DFT results

According to a learned potential, on a structure that the potential relaxed and DFT didn't, Sr5Fe6O8N4 (space group C2) has a volume by a learned potential, on a structure that it relaxed and DFT didn't of 15.70 Å³ per atom, a formation energy by a learned potential, on a structure that it relaxed and DFT didn't of -1.579 eV per atom and an energy above rivals by a learned potential, on a structure that it relaxed and DFT didn't of 208 meV per atom. At the hybrid DFT (HSE06) level, CaCuAs (space group P63/mmc) shows a calculated band gap of 0.52 eV. According to r²SCAN+rVV10, Sc3CNF2 (space group P2/m) has a density of 3.78 g/cm³, an energy above competing phases of 31 meV/atom and a cohesive energy of 6.41 eV/atom. According to DFT (r2SCAN), In2SiTe5 (space group Imm2) has a magnetic moment of 0.00 μB per atom. According to HSEsol, RaAg2S2 (space group #139) has a volume of 22.6 Å³ per atom. According to DFT (r2SCAN), BaCo2Ge2 (space group #139) has a shear modulus of 45 GPa and a Young's modulus of 111 GPa. According to r²SCANh, PbGe2O6 (space group #162) has a formation energy of -1.53 eV per atom. According to PBEsol against the same mixture, Ta11W3Pt2Se2 (space group #99) (compare: mixture) has an energy in PBEsol above the mixture of its competing phases of 49 meV per atom. At the DFT (PBE) level, SrCaPt (space group F-43m) shows a density of 5.73 g/cm³, an energy above competing phases of 50 meV/atom, a cohesive energy of 3.71 eV/atom and a states at Fermi level of 0.21 per eV per atom. According to r²SCAN+rVV10, ZrS3 (space group #11) has a magnetic moment of 0.00 μB per atom. According to HSEsol, Cs2NaP7 (space group #1) has a formation energy of -0.42 eV per atom. According to DFT (r2SCAN), TlCaBr3 (space group Pnma) has a density of 4.77 g/cm³, an energy above competing phases of 10 meV/atom and a cohesive energy of 3.43 eV/atom. At the DFT (r2SCAN) level, VReSn2As2 (space group P21/m) shows a magnetic moment of 0.00 μB per atom. At the r²SCAN+rVV10 level, RbTaSe3 (space group #186) shows a formation energy of -1.12 eV per atom. According to r²SCAN+U, NaV4O5 (space group #8) has a density of 4.93 g/cm³, an energy above competing phases of 42 meV/atom and a states at Fermi level of 0.14 per eV per atom. Measurements on YTiO3 (Pnma) find a band gap of 1.0 eV (Mott gap, approximate). At the HSE06+D3 level, perovskite YTiO3 (space group #62) shows a calculated least direct gap of 2.13 eV and a density of 5.48 g/cm³. At the DFT (r2SCAN) level, V2OsN (space group #187) shows a volume of 11.3 Å³ per atom. At the hybrid DFT (HSE06) level, BiSnO2I (space group #63) shows a calculated band gap of 1.99 eV. According to r²SCAN+U, Tl2MoSiF6 (space group #225) has a magnetisation of 0.00 T. At the DFT (r2SCAN) level, KRh3PbS2 (space group #166) shows a density of 6.45 g/cm³, an energy above competing phases of 139 meV/atom, a cohesive energy of 4.15 eV/atom and a states at Fermi level of 0.62 per eV per atom. At the an optimally tuned hybrid with spin-orbit coupling level, K2Sr2NF3 (space group #166) shows a calculated band gap of 3.14 eV. At the DFT (r2SCAN) level, Li2Fe3Ni9AlP6 (space group #174) shows a largest atomic moment of 2.42 μB, a magnetisation of 0.32 T, a size of the spin polarisation at Fermi level of 21 % and a lead of parallel spins over the best other order of 7 meV per magnetic atom. In the lab, LuVO4 (I41/amd) shows a density of 6.266 g/cm³ (zircon-type, single crystal, 296 K, X-ray density, single-crystal X-ray diffraction). At the DFT (r2SCAN) level, zircon-type LuVO4 (space group I41/amd) shows a density of 6.29 g/cm³, an energy above competing phases of -202 meV/atom and a cohesive energy of 6.64 eV/atom. According to r²SCAN+U, CoAlO3 (space group #148) has a magnetic moment of 0.00 μB per atom.